First-principles data

[DFT-PBEsol] As1 Be1 P1 (space group No. 33): computed bandgap energy = 1.21 eV
[B3PW91] Ba4 Bi3 Li1 O12 (space group No. 229), +2% uniaxial strain parallel to [111]: computed bandgap energy = 2.31 eV
[PBEsol+DMFT] Pd2 Si1 (space group No. 139): computed bandgap energy = 0.00 eV [experiment: Pd2 Si1 (P-62m): band gap 0 eV (a metal, no gap)]
[DFT-PBEsol] Al3 Ga5 P8 (space group No. 38), -1% uniaxial strain parallel to [001]: computed bandgap energy = 1.37 eV
[hybrid DFT (HSE06)] Co2 Ta3 (space group No. 139): computed bandgap energy = 0.00 eV
[DFT-PBEsol] Ru1 Zr3 (space group No. 223): computed bandgap energy = 0.00 eV
[SOGGA] Ga1 Ta2 (space group No. 139): computed bandgap energy = 0.00 eV
[hybrid DFT (HSE06)] Fe1 In1 Mn6 O2 (space group No. 225), -1.2% equibiaxial strain in (001): computed bandgap energy = 0.00 eV
[rev-vdW-DF2] Cs2 F6 N1 Na1 (space group No. 225): computed bandgap energy = 2.77 eV
[hybrid DFT (HSE06)] Mo2SnS6 (space group P-3m1), on the lattice of Zr2SnS6: computed bandgap energy = 0.00 eV
[GW (G0W0 from PBE)] lanthanum yttrium oxide (LaYO3) (space group No. 156): computed bandgap energy = 5.91 eV
[hybrid DFT (HSE06)] Hf1 N2 S2 Y2 (space group No. 139): computed bandgap energy = 1.69 eV
[RS-DDH] Sr4ZnCdSi4O2S12 (space group P-4), +3% uniaxial strain along [100], other dimensions held: computed bandgap energy = 4.87 eV
[HSE12s] Co2 Pb1 V1 (space group No. 139), constrained to the VCo2Ge lattice: computed bandgap energy = 0.00 eV
[mBJ] Cs1 K2 Mn1 S4 (space group No. 121): computed bandgap energy = 2.03 eV
[HISS] AgAuGa2Te8 (space group P-1) (remark: doubtful: it relaxed to a cell whose proportions differ from the given one's by over 8%): computed bandgap energy = 0.43 eV